DFT results

Calculations on the band of the O-H stretch of hydrogen-bonded OH bonded to Hf and Si (the lower in wavenumber of 2 such; one mode per cell) at the reacting site after the step O-H* + HfCl4 → O-HfCl3* + HCl on hydroxylated α-quartz SiO2(10-10) with 7.6 vicinal Si–OH per nm² (A_cell = 1.3 nm²) with rev-vdW-DF2 (remark: such values missed their lab check in r2SCAN+rVV10; the product may have lower forms) yield a harmonic normal-mode frequency of 3193 cm⁻¹.